At the r2SCAN+D4 level, AtCuKr (#129) shows a magnetic moment of 0.0 μB/atom.

At the DFT (r2SCAN) level, BiCuMnO6 (#149) shows a magnetic moment of 0.1 μB/atom.